DFT results

Q: What does r2SCAN+rVV10//rev-vdW-DF2 give for the surface step Al(CH3)3(ads) → Al(CH3)2(ads) + CH3(ads) on Al/Ir-terminated IrAl(110) with a preadsorbed Cl coverage of 7.8 nm⁻² (simulation cell of 1.02 nm² in the surface plane) (remark: the same calculation in rev-vdW-DF2 missed its lab check on clean surfaces' barriers; the layer rearranges into a higher form than its reference, and a lower one may exist; only an estimate, as no saddle converged)?
A: The reverse activation barrier from the separately adsorbed products is 0.52 eV.

Task: estimate the RPBE//rev-vdW-DF2 result for AlH(CH3)2Cl adsorbed on Al/Cu-terminated η2-CuAl(001) (axes b < c < a) (remark: the same calculation in rev-vdW-DF2 missed its lab check).
Answer: E_f (vs. Al(s), CH4(g), HCl(g), H2(g)) -0.80 eV

Q: What does r2SCAN on r2SCAN+rVV10 geometries give for a free-standing (112) film of 8 cation layers cut from tetragonal (P42/nmc) HfO2 (indexed on a 3.6 × 3.6 × 5.2 Å cell, with 1 H2O taken up on each face per 36 Å² cell) (remark: not checked against measurements; it may have no barrier to the lower form; sensitive to the arrangement of H; only metastable)?
A: The magnitude of the vacuum potential step across the slab is 0.01 eV.

Task: estimate the DFT (r2SCAN) result for an In atom (bonded to 5 O; 3.49 Å from the defect) at an O vacancy with one H 3.5 Å away (charge -1; as H on metal; the missing O was bonded to 1 In and 3 Zn; the metals nearest to the vacant site are Zn at 1.5 Å, Zn at 2.0 Å, Zn at 2.1 Å, In at 2.1 Å and In at 3.5 Å) in amorphous In-Zn oxide (In:Zn = 1:3) (remark: such values missed their lab check, which had only other elements; a learned potential made the glass; it may ionize in a larger cell; metals trap two of the electrons, and in HSE06 such forms are almost never as stable as charge +1).
Answer: nuclear quadrupole interaction constant C_Q(¹¹⁵In) -162 MHz and quadrupolar asymmetry 0.52

Q: What does DD-PBE0 on HSE06 geometries give for Ca on Y's site next to F on O's site in cubic Y2O3 (Ia-3) (charge +1, spin 1/2, on the Y site with 6 O at a mean 2.28 Å, about C1 symmetry, nucleus: Y with 6 O at 2.22 to 2.31 Å, 2.31 Å from the atom with the most spin) (remark: the isotropic part lacks core polarization)?
A: The ⁸⁹Y isotropic hyperfine coupling constant is 7.40 MHz and the A_dip(⁸⁹Y) (A∥ = A_iso + 2A_dip) is -0.24 MHz.

Task: estimate the PBEsol on r2SCAN geometries result for B-for-Zr substitution in amorphous Ni50Zr50 (averaged over the different sites) (remark: not checked against measurements; a learned potential made the glass; only 1 site gave a value; sites were chosen for an easy hop of the host's atom).
Answer: hopping barrier to a neighbouring vacant Zr site 0.89 eV

Q: What does RPBE//r2SCAN+rVV10 give for the reaction NH3(g) → NH2* + H* (dissociative adsorption; NH2 goes to the Ga atom and H to the N atom) at two bonded surface atoms (bare Ga and bare N) on GaN (10-10) (clean, 1 Si in nearest like top-layer site not bonded to reaction site) (1.32 nm² slab cell) (remark: r2SCAN+rVV10 missed its lab check on barriers; the adsorbed state is at another site)?
A: The forward reaction barrier from the adsorbed state is 1.05 eV.

Q: What does DFT (r2SCAN) give for a near-interface Si dangling bond backed by three N, Si3N4 on the polar faces of Al0.25Ga0.75N (1.0 Å into the amorphous Si3N4 from interface 2, the N face, (000-1), of Al0.25Ga0.75N against Si3N4, total charge 0, reaction: Si-H + HCl → Si-Cl + H2) (remark: one path at one site in one model; not checked against measurements)?
A: The forward activation energy is 0.63 eV, the back-reaction barrier, Eb,rev is 0.71 eV and the reaction energy, ΔE is -0.08 eV.

Task: estimate the DFT (r2SCAN) result for an O atom (bonded to 3 In and 1 Ga; 3.44 Å from the defect) at interstitial H (charge -1; as H on metal; nearest metals In at 2.0 Å, In at 2.0 Å, Ga at 3.0 Å, Ga at 3.2 Å and In at 3.5 Å) in amorphous indium gallium oxide with an atomic In:Ga ratio of 2:1 (remark: not checked against measurements; a learned potential made the glass; usually not the lowest form at this charge; includes a lasting rearrangement of the glass; without the cell's charged background, about 0.2 eV higher per unit of positive charge; with the core hole its sign may differ).
Answer: O 1s XPS binding energy shift (initial-state approximation) referenced to the mean of all O sites in the defect-free film 0.08 eV and O 1s BE shift (initial state only, same atom, defective minus pristine) 0.19 eV

Task: estimate the PW6B95-D3(BJ)//ωB97X-D3(BJ) result for the reactant complex of the gas-phase abstraction Mo((CH3)3CN)2(N(CH3)2)2 + CH3 → Mo(CH3C(CH2)(CH3)N)((CH3)3CN)(N(CH3)2)2 + CH4 (doublet) (remark: not checked against measurements).
Answer: enthalpy minus the summed enthalpies of the isolated reactants, all at 298 K -10.0 kJ/mol

Task: estimate the r2SCAN molecular dynamics result for the recoil ejection of SiBr from the surface of Si(111), with one H on each top Si atom, then modified (H replaced by Br: 7.8 per nm²) (kick along the outward normal to the group SiBr as a whole, which has 3 Si-Si bonds to the surface and whose Si lies 2.23 Å below the highest atom, 1.15 nm² cell at 0 K, one trajectory after a recoil of 16.16 eV).
Answer: normal kinetic energy of SiBr at 81.03 fs 7.29 eV, normal kinetic energy of SiBr at 95.47 fs 6.84 eV and normal kinetic energy of SiBr at 110.36 fs 6.58 eV

Q: What does hybrid DFT (HSE06) give for an N vacancy near the interface of SiO2 deposited on the polar faces of GaN (3.2 Å into the GaN from interface 2 (N-face (000-1) GaN against SiO2), site bonded to 4 Ga) (remark: one site in one model; a metastable level; this method missed its lab check)?
A: The ε(+1/0) − E_VBM, GaN is 3.03 eV, the energy from the +1/0 defect transition level up to the GaN CBM is 0.18 eV, the Fermi level above the amorphous SiO2 VBM at which charge states +1 and 0 have equal formation energy is 4.10 eV, the CTL (+1/0) depth below the a-SiO2 CBM is 3.37 eV, the ε(0/-1) − E_VBM, GaN is 2.92 eV and the energy from the 0/-1 defect transition level up to the GaN CBM is 0.29 eV.